| crystal | symmetry | theory | computed maximum bandgap in the neighbourhood of the Fermi energy [eV] | computed energy gap between occupied and unoccupied states [eV] |
|---|---|---|---|---|
| Sr3As2 | P-3m1, trigonal | MS0 | 0.957 | 0.957 |
| PtSrH4 | Immm, orthorhombic | LDA | 1.285 | 1.285 |